TiP-type ZrAs [P63/mmc]
functional: r2SCAN, from the Fermi surface
mean plasma frequency: 2.95 eV

Na₅MgSnSb [P6̄m2]
functional: derived from G0W0@r2SCAN (with r2SCAN's spin-orbit coupling added)
calculated absolute deviation of the G0W0 bandgap with spin-orbit coupling from 0.8 eV: 0.15 eV

Na₃Al₃(BO₃)₄ [I4̄3d]
functional: DFT (r2SCAN)
calculated bandgap: 5.10 eV

YSI [Pmmn]
functional: r2SCAN+D4
average volume per atom: 34.8 Å3/atom

PdPtP₄ [P2₁/c]
functional: DFT (r2SCAN)
total (electronic + ionic) dielectric constant: 25.1

CaZn₂Al₂ [I4/mmm]
functional: r2SCAN+rVV10
principal EFG component Vzz at Ca: 1.23 10²¹ V/m²
EFG asymmetry parameter η at Ca: 0.00
ν_NQR of the highest-frequency ⁴³Ca line: 0.26 MHz
CQ(⁴³Ca): 1.22 MHz

Li₂ZnSiO₄ [I4̄2m], temperature: 300
functional: DFT (r2SCAN)
maximum directional lattice thermal conductivity at 300 K from the Boltzmann transport equation with r2SCAN: 22.95 W m-1 K-1
κL (avg., isotopically pure, 300 K, r2SCAN-BTE): 20.39 W m-1 K-1
four-phonon contribution to the total scattering rate of heat-carrying phonons at 300 K (BTE, r2SCAN): 5 %
r2SCAN BTE mean free path Λ50 at 50% thermal conductivity accumulation at 300 K: 60.6 nm

PdPb [P6₃/mmc]
functional: DFT-PBEsol
ΔHf: -0.24 eV atom⁻¹

Na₂Pd₂O₃ [Imm2]
functional: DFT (r2SCAN)
average volume per atom: 14.7 Å3/atom

LiMgSiPN₄ [I4̄]
functional: r2SCAN+rVV10
ν_+(¹⁴N): 1.800 MHz

GaAlO₃ [R3c]
functional: DFT (r2SCAN)
magnetic moment: 0.00 μ_B/atom

Na₅CaGeSb [P6̄m2]
functional: DFT (r2SCAN)
ΔHf: -0.43 eV atom⁻¹

YBiO₂Cl₂ [P4/nmm]
functional: r2SCAN+D4
magnetic moment: 0.00 μ_B/atom

ordered Na₀.₅Li₀.₅Pd [Imm2]
functional: DFT (r2SCAN)
crystallographic density Dx: 6.51 g/cc
formation energy ΔEcp relative to the most competing phases: 58 meV/atom
E_coh: 2.93 eV atom⁻¹
D(EF): 0.28 per eV per atom

BaAgCu₃Se₃ [Cmcm]
functional: DFT (r2SCAN)
average volume per atom: 21.6 Å3/atom

La₂GeI₂ [R3̄m]
functional: hybrid DFT (HSE06)
calculated bandgap: 0.67 eV

PbSn₂O₆ [Cm]
functional: DFT (r2SCAN)
magnetic moment: 0.00 μ_B/atom

Mg₂TaN₃ [Cmc2₁]
functional: DFT (r2SCAN)
crystallographic density Dx: 5.70 g/cc
formation energy ΔEcp relative to the most competing phases: 51 meV/atom
E_coh: 5.56 eV atom⁻¹

PdIn2 [Fm-3m]
functional: DFT (r2SCAN)
line resistivity at 8 nm linewidth and 300 K (square cross-section, r2SCAN): 16.2 μΩ-cm

Bi₃SBr₃ [C2/m]
functional: r2SCAN+rVV10
average volume per atom: 32.0 Å3/atom

HgBi₂Po₂Te₂ [R3̄m]
functional: optB88-vdW
ΔHf: -0.12 eV atom⁻¹

CuSi₃P₄ [Pmm2]
functional: DFT (r2SCAN)
ΔHf: -0.14 eV atom⁻¹

ordered PbBr₀.₅Cl₁.₅ [Pmn2₁]
functional: DFT (r2SCAN)
electronic part of the relative permittivity at the r²SCAN level: 5.06

CaAcBC₂ [P2₁/m]
functional: DFT (r2SCAN)
average volume per atom: 17.7 Å3/atom

ZrV₂O₇ [Pa3̄]
functional: hybrid DFT (HSE06)
calculated bandgap: 4.14 eV
experiment: optical gap = 2.05 eV (ceramic, 298 K, UV-vis absorption)

Ta₃Au₇Cd₆ [P4/mmm]
functional: a sum over the Fermi surface (r2SCAN on LDA's structure, without spin-orbit coupling)
mean plasma frequency: 5.30 eV
lowest Drude plasma frequency in any crystal direction: 2.46 eV
highest Drude plasma frequency along any direction: 6.26 eV
rms Fermi velocity: 7.86 10⁵ m/s
ρ0λ: 14.5 10⁻¹⁶ Ω m²
(ρλ)_min (best transport axis): 10.6 10⁻¹⁶ Ω m²

Sr₂TaReO₆ [Fm3̄m]
functional: DFT (r2SCAN)
crystallographic density Dx: 8.25 g/cc
E_coh: 6.37 eV atom⁻¹
D(EF): 0.12 per eV per atom

Sc₃B₂N₃ [Cmmm]
functional: DFT (r2SCAN)
ΔHf: -1.66 eV atom⁻¹

CuGaGe₂P₄ [P4̄2m]
functional: DFT (r2SCAN)
crystallographic density Dx: 4.32 g/cc
formation energy ΔEcp relative to the most competing phases: 18 meV/atom
E_coh: 3.74 eV atom⁻¹

SiHCl [Pnma]
functional: the Bethe-Salpeter equation (on r2SCAN's bands)
BSE binding energy of the lowest singlet exciton: 1.115 eV
E(first bright exciton) − E(S1): 2 meV
total oscillator strength of the first bright excitonic transition: 2.37 per nm³
first bright exciton's oscillator strength in its most strongly absorbed polarisation: 7.1 per nm³
ΔEST: 268.9 meV

CsSnI2Cl [Pnma]
functional: r2SCAN+rVV10
highest hole effective mass in any crystal direction: 4.73 m_0
splitting between the top two valence bands at the VBM: 0.09 eV
closest approach in energy of the next band to the lowest conduction band in the vicinity of the CBM: 0.00 eV
minimum splitting between the top two valence bands near the VBM: 0.00 eV
absolute CBM offset between spin channels: 0.00 eV
abs(Ev↑ − Ev↓): 0.00 eV

Cs2HfF6 [P-3m1]
functional: rev-vdW-DF2
crystallographic density Dx: 5.27 g/cc
formation energy ΔEcp relative to the most competing phases: -46 meV/atom